With the study of adsorption in BEEF-vdW (on RPBE's structures), we obtain for the (0001) surface plane of PdTi4Te8 (P3m1, No. 156) (slab: large) a σ_BEEF-vdW(ΔE_ads(Cl)) of 0.11 eV.
Calculations on CaCd3(OH)S3Cl (Pmc21) with HSE06+D3 yield an average volume per atom of 21 Å³/atom.
With DD-r2SCANH with spin-orbit coupling, we obtain for AcHO (P4/nmm) a DD-r2SCANH minimum direct gap minus fundamental gap of 0.09 eV.
With the RPA on the bulk modulus (on r2SCAN's orbitals), we obtain for WPt3 (I4/mmm, No. 139) a bulk modulus in the random-phase approximation of 307 GPa.
Calculations on NbSbO4 (Pna21) with r²SCAN yield a magnetic moment of 0.0 μ_B/atom.
With r²SCAN, we obtain for Zr7C6O2 (P-3m1, No. 164) a mass per unit volume of 6.11 g cm⁻³, a cohesion energy of 7.55 eV/atom and a Fermi-level density of states of 0.086 per eV per atom.
Calculations on Li2Hf3N4 (P63/mmc, No. 194) with r²SCAN yield a shear modulus of 156 GPa and a Young's modulus E of 366 GPa.
Calculations on InClF2 (Cmcm) with HSE06+D3 yield a heat of formation of -2.2 eV/atom.
With GW (G0W0@r2SCAN), we obtain for beryllium silicon nitride (Pmc21, No. 26) a computed Eg of 7.2 eV.
Calculations on Sr6Cr2Ge3MoO18 (P-3m1, No. 164) with r²SCAN yield a mass per unit volume of 5.97 g cm⁻³, an E_compound − E_competing phases of 40 meV/atom and a cohesion energy of 5.49 eV/atom.
Calculations on Th4Ni3Ge (Pmm2, No. 25) with r²SCAN yield a mass per unit volume of 10.85 g cm⁻³, an E_compound − E_competing phases of 54 meV/atom, a cohesion energy of 5.65 eV/atom and a Fermi-level density of states of 0.77 per eV per atom.
Calculations on PdAuAl (P-62m, No. 189) with r2SCAN+rVV10 yield an average volume per atom of 15 Å³/atom.